Compound, Case, Functional, Remark, Isotropic HFCC of ²⁹Si [MHz], Anisotropic part b of the silicon-29 hyperfine interaction (where A∥ = a + 2b) [MHz]
Si, "interstitial Al atom, charge +2, spin 1/2, about Td symmetry, nucleus: Si with 4 Si at 2.35 to 2.36 Å, 9.73 Å from the atom with the most spin, mean of 12 alike", PBEsol on HSE06 geometries, another electronic state than HSE06's; not a gapped ground state in this method; the isotropic part lacks core polarization, 0.07, -0.03